According to r2SCAN, monoclinic Li$_{2}$GeIrO$_{6}$ (P2/c, #13) has a bulk elastic modulus of 121 GPa.
At the r2SCAN+U level, monoclinic FeSiO$_{4}$ (C2/c, #15) shows a bulk elastic modulus of 108 GPa.